Computed values

| compound | system | method | remark | result |
|---|---|---|---|---|
| In2O3:Ti (Ia-3, [Ti] = 9.5×10²⁰ cm⁻³, 3.12% of In sites) | periodic supercell, dopant charge state q = 0, site next to 6 O, undoped r2SCAN cell parameters, site point group 2, SOC not included | TASK on r2SCAN geometries | not checked against measurements; another form is close in energy, and other methods may prefer it | electron–dopant scattering potential (rms matrix element × cell volume) for states 0.62 Å⁻¹ apart and 1.21 eV from the band edge 45 eV Å³ |
| bulk GaAs (F-43m) in which 1.56% of the gallium sites are occupied by silicon (impurity density 3.4×10²⁰ cm⁻³) | periodic charge-neutral doping, pristine r2SCAN lattice constants, SOC not included | LAK on r2SCAN geometries | not checked against measurements | electron–dopant scattering potential (rms matrix element × cell volume) for states 0.96 Å⁻¹ apart and 0.43 eV from the band edge 120 eV Å³ |
| InGaZnO4 (R3m) with Hf on 6.25% of the Zn sites (7.7×10²⁰ cm⁻³) | crystal with Ga and Zn in separate layers, periodic array of neutral dopants, at the undoped r2SCAN lattice, no spin-orbit coupling | LAK on r2SCAN geometries | not checked against measurements | electron–dopant scattering potential (rms matrix element × cell volume) for states 0.60 Å⁻¹ apart and 1.09 eV from the band edge 20 eV Å³ |
| GaN (P63mc) with S on 1.39% of the N sites (6.1×10²⁰ cm⁻³) | periodic array of neutral dopants, at the undoped r2SCAN lattice, no spin-orbit coupling | LAK on r2SCAN geometries | not checked against measurements | electron–dopant scattering potential (rms matrix element × cell volume) for states 0.40 Å⁻¹ apart and 0.65 eV from the band edge 69 eV Å³ |
| β-Ga2O3 (C2/m) with W on 4.17% of the Ga sites (1.6×10²¹ cm⁻³) | periodic array of neutral dopants, site beside 6 O, at the undoped r2SCAN lattice, site symmetry m, no spin-orbit coupling | r2SCAN | not checked against measurements; dopant states pin the Fermi level, so the carrier count is an estimate | electron–dopant scattering potential (rms matrix element × cell volume) for states 0.67 Å⁻¹ apart and 1.21 eV from the band edge 43 eV Å³ |
| GaN:Ge (P63mc, [Ge] = 2.7×10²¹ cm⁻³, 6.25% of Ga sites) | periodic charge-neutral doping, pristine r2SCAN lattice constants, SOC not included | HSE06 on r2SCAN geometries | not checked against measurements | electron–dopant scattering potential (rms matrix element × cell volume) for states 0.61 Å⁻¹ apart and 1.21 eV from the band edge 97 eV Å³ |
| monoclinic β polymorph of Ga2O3 (C2/m) with Ga-site In doping (site fraction 4.17%, dopant density 1.6×10²¹/cm³) | dopants: neutral and periodic, site neighbors: 6 O, lattice: undoped r2SCAN, site symmetry: m, SOC: off | r2SCAN | not checked against measurements | electron–dopant scattering potential (rms matrix element × cell volume) for states 0.67 Å⁻¹ apart and 1.21 eV from the band edge 3 eV Å³ |
| Sn-doped Si3Ge (P-4m2, 2.08% of Si sites substituted, 7.5×10²⁰ cm⁻³) | ordered alloy, periodic array of neutral dopants, site beside 2 Si and 2 Ge, at the undoped r2SCAN lattice, site symmetry mm2, no spin-orbit coupling | LAK on r2SCAN geometries | not checked against measurements; another form is close in energy, and other methods may prefer it | electron–dopant scattering potential (rms matrix element × cell volume) for states 0.57 Å⁻¹ apart and 0.21 eV from the band edge 20 eV Å³ |
| 1.85 at.% Sb-substituted Si (Fd-3m, impurity density 9.2×10²⁰ cm⁻³) | periodic charge-neutral doping, pristine r2SCAN lattice constants, SOC not included | HSE06 on r2SCAN geometries | not checked against measurements | electron–dopant scattering potential (rms matrix element × cell volume) for states 1.09 Å⁻¹ apart and 0.14 eV from the band edge 27 eV Å³ |
| R3m-structured InGaZnO4 with 4.9×10²⁰ Sn atoms per cubic centimeter in place of 4% of its Ga atoms | Ga and Zn ordered into separate layers, periodic impurities in the neutral charge state, lattice vectors from r2SCAN before doping, SOC off | LAK on r2SCAN geometries | not checked against measurements | electron–dopant scattering potential (rms matrix element × cell volume) for states 0.50 Å⁻¹ apart and 0.80 eV from the band edge 170 eV Å³ |
| Si-doped GaAs (F-43m, 6.25% of Ga sites substituted, 1.4×10²¹ cm⁻³) | periodic charge-neutral doping, pristine r2SCAN lattice constants, SOC not included | TASK on r2SCAN geometries | not checked against measurements | electron–dopant scattering potential (rms matrix element × cell volume) for states 1.11 Å⁻¹ apart and 0.41 eV from the band edge 27 eV Å³ |
| R3m-structured InGaZnO4 with 7.7×10²⁰ Ge atoms per cubic centimeter in place of 6.25% of its Ga atoms | Ga and Zn ordered into separate layers, periodic impurities in the neutral charge state, lattice vectors from r2SCAN before doping, SOC off | r2SCAN | not checked against measurements | electron–dopant scattering potential (rms matrix element × cell volume) for states 0.60 Å⁻¹ apart and 1.09 eV from the band edge 66 eV Å³ |
| Sb-doped Si3Ge (P-4m2, 3.12% of Ge sites substituted, 3.8×10²⁰ cm⁻³) | periodically doped ordered alloy, neutral impurities, r2SCAN cell parameters from before doping, excluding SOC | LAK on r2SCAN geometries | not checked against measurements | electron–dopant scattering potential (rms matrix element × cell volume) for states 0.57 Å⁻¹ apart and 0.21 eV from the band edge 4 eV Å³ |
| SiC (polytype 3C, space group F-43m, dopant As, C-site dopant occupancy 6.25%, concentration 3.0×10²¹ cm⁻³) | periodic charge-neutral doping, pristine r2SCAN lattice constants, SOC not included | HSE06 on r2SCAN geometries | not checked against measurements | electron–dopant scattering potential (rms matrix element × cell volume) for states 1.44 Å⁻¹ apart and 0.00 eV from the band edge 110 eV Å³ |
| SiC (polytype 3C, space group F-43m, dopant As, C-site dopant occupancy 3.12%, concentration 1.5×10²¹ cm⁻³) | periodic charge-neutral doping, pristine r2SCAN lattice constants, SOC not included | r2SCAN | not checked against measurements | electron–dopant scattering potential (rms matrix element × cell volume) for states 1.44 Å⁻¹ apart and 0.00 eV from the band edge 91 eV Å³ |
| GaAs (F-43m) with Bi on 6.25% of the As sites (1.4×10²¹ cm⁻³) | periodic array of neutral dopants, at the undoped r2SCAN lattice, no spin-orbit coupling | LAK on r2SCAN geometries | not checked against measurements | electron–dopant scattering potential (rms matrix element × cell volume) for states 1.11 Å⁻¹ apart and 0.41 eV from the band edge 20 eV Å³ |
| SnO2 (P42/mnm) with Sb on 2.08% of the Sn sites (5.7×10²⁰ cm⁻³) | periodic array of neutral dopants, at the undoped r2SCAN lattice, no spin-orbit coupling | TASK on r2SCAN geometries | not checked against measurements | electron–dopant scattering potential (rms matrix element × cell volume) for states 0.57 Å⁻¹ apart and 1.07 eV from the band edge 150 eV Å³ |
| Te-doped Si3Ge (P-4m2, 6.25% of Ge sites substituted, 7.5×10²⁰ cm⁻³) | periodically doped ordered alloy, neutral impurities, r2SCAN cell parameters from before doping, excluding SOC | r2SCAN | not checked against measurements | electron–dopant scattering potential (rms matrix element × cell volume) for states 0.57 Å⁻¹ apart and 0.21 eV from the band edge 39 eV Å³ |
| F-substituted InGaZnO4 (R3m, 6.25% of the O sublattice, 3.1×10²¹ cm⁻³) | crystal with Ga and Zn in separate layers, periodic array of neutral dopants, site beside 1 Ga and 3 Zn, at the undoped r2SCAN lattice, site symmetry 3m, no spin-orbit coupling | r2SCAN | not checked against measurements; another form is close in energy, and other methods may prefer it | electron–dopant scattering potential (rms matrix element × cell volume) for states 1.12 Å⁻¹ apart and 2.69 eV from the band edge 27 eV Å³ |
| SnO2 (P42/mnm) with Ge on 6.25% of the Sn sites (1.7×10²¹ cm⁻³) | periodic array of neutral dopants, at the undoped r2SCAN lattice, no spin-orbit coupling | LAK on r2SCAN geometries | not checked against measurements | electron–dopant scattering potential (rms matrix element × cell volume) for states 0.82 Å⁻¹ apart and 1.90 eV from the band edge 10 eV Å³ |
| ZnO (P63mc) with Ca on 6.25% of the Zn sites (2.6×10²¹ cm⁻³) | periodic array of neutral dopants, at the undoped r2SCAN lattice, no spin-orbit coupling | HSE06 on r2SCAN geometries | not checked against measurements | electron–dopant scattering potential (rms matrix element × cell volume) for states 0.60 Å⁻¹ apart and 1.05 eV from the band edge 42 eV Å³ |
| indium-doped β-Ga2O3 (C2/m) at a doping level of 6.3×10²⁰ cm⁻³ (1.67% of the gallium sites) | ordered neutral dopants, site CN = 6 (O neighbors), undoped-host lattice (r2SCAN), w/o SOC | TASK on r2SCAN geometries | not checked against measurements | electron–dopant scattering potential (rms matrix element × cell volume) for states 0.56 Å⁻¹ apart and 0.92 eV from the band edge 26 eV Å³ |